## beta-trisilicon tetranitride, C_{Si}-Ge_{Si}
HSE06 results
metastable triple acceptor level (2−/3−) above E_v: 5.46 eV
metastable triple acceptor level (2−/3−) below E_c: 0.31 eV

## Ge3TeSe2 (space group P3m1), Co on Ge's site, site 1b at 1/3 2/3 0.32
r2SCAN+rVV10 with HSE06 band edges results
no-phonon line energy for electron trapping by the defect in charge state 0: 0.54 eV
lattice relaxation energy for electron capture by the 0 charge state: 0.09 eV
peak emission energy E_em for electron capture at charge 0 (if radiative): 0.45 eV
spectral width of the emission at T = 300 K (e⁻ capture, initial q = 0): 0.16 eV